* ordered Ga<sub>0.25</sub>Al<sub>0.75</sub>P (P-43m), iridium at the gallium position (Ir<sub>Ga</sub>), ordered alloy: HSE (remark: spin-orbit coupling matters here, and is left out; less sure for a partly filled d or f shell; a charge may not be stable) (+2/+1) double donor level above the valence band 0.28 eV, (+2/+1) double donor level below the conduction band 2.03 eV
* AlN, aluminum interstitial (Al<sub>i</sub>), M<sub>tot</sub> = 0 μ_B at q = +3, M<sub>tot</sub> = 1 μ_B at q = +2, metastable state at q = +2: DD-r²SCAN (remark: one charge is never the lowest (negative U)) (+3/+2) triple donor level above the valence band 4.25 eV, (+3/+2) triple donor level below the conduction band 2.40 eV
* interstitial metal atom, Be, in organosilicate low-k dielectric (SiCOH) with [CH3]/[Si] = 2/3, most stable site in each amorphous cell, cell-averaged: PBEsol on r²SCAN geometries (remark: not checked against measurements; the glass is a bond-switching model) (+2/0) transition level above the valence band 2.53 eV
* cristobalite-like GeSe<sub>2</sub> (I-42d), bismuth at the germanium position (Bi<sub>Ge</sub>): r²SCAN+rVV10 with HSE06 band edges (remark: spin-orbit coupling matters here, and is left out; a charge may not be stable; this method missed its lab check) (+1/0) donor level above the valence band 0.64 eV, (+1/0) donor level below the conduction band 1.74 eV, (0/-1) acceptor level above the valence band 0.85 eV, (0/-1) acceptor level below the conduction band 1.52 eV
* S site substituted by CH in free-standing 2D 1T-PtS<sub>2</sub>: r²SCAN+rVV10 (remark: such values missed their lab check) (+1/0) donor level above the valence band -0.07 eV, (+1/0) donor level below the conduction band 2.13 eV, ε(+1/0) vs. vacuum -6.75 eV, (0/-1) acceptor level above the valence band 0.91 eV, (0/-1) acceptor level below the conduction band 1.15 eV, ε(0/-1) vs. vacuum -5.77 eV
* tetragonal O<sub>3</sub>PbTi, palladium at the titanium position (Pd<sub>Ti</sub>): r²SCAN with HSE06 band edges (remark: less sure for a partly filled d or f shell; the host's gap is unsure) (0/-1) acceptor level above the valence band 1.07 eV, (0/-1) acceptor level below the conduction band 1.99 eV, (-1/-2) double acceptor level above the valence band 1.35 eV, (-1/-2) double acceptor level below the conduction band 1.70 eV, (-2/-4) transition level above the valence band 2.12 eV, (-2/-4) transition level below the conduction band 0.94 eV
* monoclinic O<sub>2</sub>Zr, gallium at the zirconium position (Ga<sub>Zr</sub>), M<sub>tot</sub> = 2 μ_B at q = +1, M<sub>tot</sub> = 1 μ_B at q = 0, metastable state at q = 0: HSE (remark: the same atoms are lower as another defect; the host itself traps this carrier about as well) (+1/0) donor level above the valence band 0.64 eV, (+1/0) donor level below the conduction band 4.65 eV
* 4H-CSi, carbon vacancy neighboring vanadium at the silicon position, C at the h site, Si at the k site, total moment 1 μB for q = +2 and 2 μB for q = +1, metastable geometry for q = +1: r²SCAN (remark: this method missed its lab check) (+2/+1) double donor level above the valence band 0.16 eV, (+2/+1) double donor level below the conduction band 2.45 eV
* hexagonal La<sub>2</sub>O<sub>3</sub>, strontium at the lanthanum position (Sr<sub>La</sub>), μ<sub>tot</sub>(q = 0) = 1 μB, μ<sub>tot</sub>(q = -1) = 0 μB: HSE (remark: the same atoms are lower as another defect; the host itself traps this carrier about as well) (0/-1) acceptor level above the valence band 0.48 eV, (0/-1) acceptor level below the conduction band 4.76 eV
* single-atom Cl adsorbate on the Se face of unsupported Janus 2H WSSe monolayer: HSE (remark: such values missed their lab check) (0/-1) acceptor level above the valence band 0.79 eV, (0/-1) acceptor level below the conduction band 1.45 eV, ε(0/-1) vs. vacuum -5.03 eV
* Pt interstitial within a freestanding 2H-MoTe<sub>2</sub> monolayer: HSE (remark: the defect holds the carrier little better than the perfect sheet does; such values missed their lab check) (-1/-2) double acceptor level above the valence band 1.73 eV, (-1/-2) double acceptor level below the conduction band -0.17 eV, ε(-1/-2) vs. vacuum -3.48 eV
* ordered Ga<sub>0.875</sub>Al<sub>0.125</sub>As (F-43m), lead at the aluminum position (Pb<sub>Al</sub>), ordered alloy: G0W0 from r²SCAN + r²SCAN relaxation energies (remark: spin-orbit coupling matters here, and is left out; not converged with the cell's size; not checked against measurements) (+1/0) donor level above the valence band 1.47 eV
* Zn4SeS3 (P-43m), C on Zn's site, an ordered alloy: G0W0 from r²SCAN + r²SCAN relaxation energies (remark: the host's gap may be too narrow; not converged with the cell's size; not checked against measurements) (+2/+1) double donor level above the valence band 1.17 eV, (-1/-2) double acceptor level above the valence band 2.86 eV
* alpha-quartz O<sub>2</sub>Si, copper at an interstitial site neighboring carbon at the oxygen position (Cu<sub>i</sub>–C<sub>O</sub>), most stable configuration of each charge state: HSEsol (remark: not checked against measurements) (0/-1) acceptor level above the valence band 5.26 eV, rate of change with pressure of E<sub>T</sub> − E<sub>V</sub> for the (0/-1) level 0 meV/GPa, d(E<sub>C</sub> − E<sub>T</sub>)/dp, 0/-1 level 104 meV/GPa
* cubic O<sub>3</sub>SrTi, gold at the titanium position (Au<sub>Ti</sub>): G0W0 from r²SCAN + r²SCAN relaxation energies (remark: spin-orbit coupling matters here, and is left out; less sure for a partly filled d or f shell; a charge may not be stable; the host's gap is unsure; not converged with the cell's size; not checked against measurements) (0/-1) acceptor level above the valence band 1.73 eV
* Bi replacing B next to a vacant N site in a free-standing h-BN monolayer: rev-vdW-DF2 (remark: such values missed their lab check) (+1/0) donor level above the valence band 1.03 eV, ε(+1/0) vs. vacuum -4.94 eV, (0/-1) acceptor level above the valence band 2.98 eV, ε(0/-1) vs. vacuum -2.99 eV